FeAlO4 (I41md); PET-OMat-S (machine-learned potential) (remark: not the ground state; without LO-TO splitting); highest zone-center phonon: 682 cm-1
CoFeNiPt (R3m); MACE-MPA-0 (machine-learned potential) (remark: without LO-TO splitting); highest zone-center phonon: 239 cm-1
Au2KTe2Tl (P-3m1); PET-MAD-S 1.6 (machine-learned potential) (remark: without LO-TO splitting); highest zone-center phonon: 122 cm-1
TiY8 (I4/mmm); PBEsol (remark: without LO-TO splitting); highest zone-center phonon: 143 cm-1
FrLuSe2 (R-3m); PET-MAD-S 1.6+D3(BJ) (machine-learned potential) (remark: without LO-TO splitting); highest zone-center phonon: 162 cm-1
CdS3TeZn3 (Cm); PET-MAD-S 1.6+D3(BJ) (machine-learned potential) (remark: without LO-TO splitting); highest zone-center phonon: 310 cm-1
BaYZn2Ge2 (P-3m1); PET-OMat-S (machine-learned potential) (remark: without LO-TO splitting); highest zone-center phonon: 228 cm-1
CdPb4S3Se2 (R3m); PBEsol (remark: without LO-TO splitting); highest zone-center phonon: 231 cm-1
CuGaOS (P21/c); PBEsol (remark: without LO-TO splitting); highest zone-center phonon: 765 cm-1
Ti4Pd4Au3 (I4/mmm); PET-OMat-S (machine-learned potential) (remark: without LO-TO splitting); highest zone-center phonon: 243 cm-1
CrTi2Zn (P4/mmm); PBEsol (remark: without LO-TO splitting); highest zone-center phonon: 284 cm-1
Ba5S6Sn (C2/m); PET-OMat-S (machine-learned potential) (remark: without LO-TO splitting); highest zone-center phonon: 224 cm-1